compound, space group, case, functional, remark, result
In3PAsSb, Imm2, -, WC, -, calculated electronic gap between occupied and empty levels 0.000 eV
Mg2Zn2S3Se, P3m1, "Sb substituting for S (Sb_S) (next to 1 Mg and 3 Zn), doped with 16.7% antimony, biaxially strained by +1.6% in the ordered crystal's own (0001) plane", HSE03, -, calculated electronic gap between occupied and empty levels 0.000 eV
ordered Ta0.5Nb0.5As, Imm2, "Zr substituting for Nb (Zr_Nb), 11.1% Zr-doped", PBEsol, -, calculated electronic gap between occupied and empty levels 0.000 eV
TaNbO5, Pm, "Ru substituting for Ta (Ru_Ta), (001) biaxial strain ε∥ = +2.4% (ordered-cell indexing), 1 of 4 sublattice sites", LDA, -, calculated electronic gap between occupied and empty levels 0.000 eV
ordered Ge0.4Si0.6, C2/m, "neutral missing Ge atom (V_Ge) (next to 4 Ge), supercell size: 30 atoms", LDA, -, calculated electronic gap between occupied and empty levels 0.000 eV
InGa5As6, Pmm2, "neutral missing As atom (V_As) (site 3 of 4), supercell size: 24 atoms", PBEsol, -, calculated electronic gap between occupied and empty levels 0.000 eV
ordered Sn0.25Ge0.75, P63mc, "neutral missing Ge atom (V_Ge) (next to 3 Ge and 1 Sn), supercell size: 32 atoms", PBEsol, -, calculated electronic gap between occupied and empty levels 0.000 eV
InGaPSb, Pmm2, "at a (001) biaxial strain of -1.6%, indices referred to the ordered structure's axes", HSE06, "doubtful: the step to a band edge, which was taken from another method's bands, may not hold here", calculated electronic gap between occupied and empty levels 0.000 eV
Ge2Si, P-1, "neutral Si vacancy (next to 4 Ge), 24-atom cell", PBE, -, calculated electronic gap between occupied and empty levels 0.000 eV
ordered InP0.25Sb0.75, Pmm2, -, PBE, -, calculated electronic gap between occupied and empty levels 0.000 eV
α-GeTe, R3m, "Au substituting for Ge (Au_Ge), doped with 25% gold and biaxially strained by -1.6% in the (0001) plane", PBE, -, calculated electronic gap between occupied and empty levels 0.000 eV
Zn3PbSn2P6, P-4m2, -, PBE, -, calculated electronic gap between occupied and empty levels 0.113 eV
Ga2AlN2P, Cm, "Zn substituting for Al (Zn_Al) (site 2 of 2), 16.7% Zn-doped", WC, -, calculated electronic gap between occupied and empty levels 0.000 eV
sulphotsumoite (Bi3Te2S), -, "O substituting for S (O_S), 1 in every 6 substituted", PBE+D3(BJ), -, calculated electronic gap between occupied and empty levels 0.073 eV
W4SeTe7, Cm, "neutral W vacancy (site 2 of 4), 24-atom cell", r²SCAN, -, calculated electronic gap between occupied and empty levels 0.000 eV
AlAs, -, "neutral missing Al atom (V_Al), supercell size: 54 atoms", PBE0, -, calculated electronic gap between occupied and empty levels 1.528 eV; largest on-site spin moment 0.303 Bohr magnetons
In5GaN6, Pmm2, "O substituting for N (site 2 of 4), 1 in 12", r²SCAN, -, calculated electronic gap between occupied and empty levels 0.000 eV
B20 RuSi, -, "Fe substituting for Ru (Fe_Ru), 25% Fe-doped", LDA, -, calculated electronic gap between occupied and empty levels 0.160 eV
In2GaSbAs2, P3m1, "Cd substituting for Ga (Cd_Ga), 1 in every 4 substituted", PBE+D3(BJ), -, calculated electronic gap between occupied and empty levels 0.000 eV
CdHgSSe, P3m1, "I substituting for Se (I_Se), 1 in every 9 substituted", PBE+D3(BJ), -, calculated electronic gap between occupied and empty levels 0.000 eV
RuNiSi2, Pmn21, "Al substituting for Si (Al_Si) (site 2 of 2), 12.5% Al-doped", PW91, -, calculated electronic gap between occupied and empty levels 0.000 eV
GaBP2, P-4m2, "Si substituting for Ga (Si_Ga), 10% Si-doped", PBEsol, -, calculated electronic gap between occupied and empty levels 0.000 eV
In2GaN3, P3m1, "neutral Ga vacancy (site 1 of 2), 36-atom cell", PBEsol+D3(BJ), "doubtful: the moment doesn't fit the electron count, so bands are partly filled on this k-mesh", calculated electronic gap between occupied and empty levels 0.000 eV
InGa2Sb3, I-4m2, -, PBEsol, -, calculated electronic gap between occupied and empty levels 0.000 eV
Ag2S, Cmcm, "As substituting for S (As_S), doped with 25% arsenic and biaxially strained by -1% in the (001) plane", PBEsol, -, calculated electronic gap between occupied and empty levels 0.000 eV
ordered Ge0.75Si0.25, P3m1, "neutral missing Si atom (V_Si) (site 2 of 3), supercell size: 48 atoms", PBEsol, -, calculated electronic gap between occupied and empty levels 0.000 eV
AlSb, F-43m, "neutral Cu interstitial, 32-atom cell", PBE+D3(BJ), -, calculated electronic gap between occupied and empty levels 0.000 eV
Mo4SSe3Te4, P3m1, "Sb substituting for Mo (next to 6 Te), 1 in 16", r2SCAN+rVV10, -, calculated electronic gap between occupied and empty levels 0.000 eV
HfZr3S2Se6, Pm, "neutral missing Se atom (V_Se) (site 2 of 6), supercell size: 24 atoms", PBE+D3(BJ), "doubtful: the moment doesn't fit the electron count, so bands are partly filled on this k-mesh", calculated electronic gap between occupied and empty levels 0.000 eV
R8 Si, R-3, "neutral single vacancy (V_Si) (site 2 of 2), supercell size: 32 atoms", WC, -, calculated electronic gap between occupied and empty levels 0.000 eV
C40 MoSi2, -, "Bi substituting for Si (Bi_Si), 1 in every 18 substituted", LDA, -, calculated electronic gap between occupied and empty levels 0.000 eV
In3GaTe2Se2, P3m1, -, PBEsol+D3, -, calculated electronic gap between occupied and empty levels 0.089 eV